compound & space group & system & theory & remark & work function [eV] \\
\hline
InSbTe$_3$ & R3m & nanosheet, 2 layers & PBE+D3(BJ) & doubtful & 4.48 \\